compound  space group  case  theory  remark  surface energy per unit area [J/m²]
(1 0 1) AgTh$_{2}$ surface  I4/mcm  6.8 Å film  GGA-PBEsol  -  1.38
(1 1 0) thortveitite-type indium digermanate surface  -  16.0 Å film  GGA-PBE  -  0.77
(1 0 0) As$_{2}$Ga$_{3}$Sb surface  I$\bar{4}$m2  10.3 Å film  PBE+D3(BJ)  doubtful: it includes the strain energy of another functional's geometry  0.75
MgZnO2  Cmmm  (010) surface, 11.7 Å film  GGA-PBE  doubtful: it includes the strain energy of another functional's geometry  3.20